First-principles data

[PBE] 4H-SiC [P63mc], -3% biaxial strain in the (0001) plane: calculated band gap = 2.0 eV [measured: unstrained SiC (4H, P63mc): band gap = 3.26 eV (300 K)]
[HSE06@PBE] fluorite MgF2: calculated band gap = 8.3 eV [measured: MgF2 (P42/mnm): band gap = 12.2 eV]
[PBEsol] ZrMoO6 [Pmm2], -1% biaxial strain in the (100) plane: calculated band gap = 0.0 eV
[PBE0] SnSiC2 [P-4m2], +1.6% biaxial strain in the (001) plane: calculated band gap = 3.0 eV